Task: estimate the r2SCAN+rVV10 result for the polar Pca2₁ phase of Hf₀.₅Zr₀.₅O₂ with 3.12 cat.% Mg and 6.25 cat.% Ta (stress-free, one quasi-random Zr15Hf14Ta2MgO64 cell, uniform polarization reversal with the polar and spacer layers swapping roles) (remark: another path to the same state is lower).
Answer: volume per cation site at the transition state 35.40 Å^3 and computed band-gap energy (at the transition state) 4.63 eV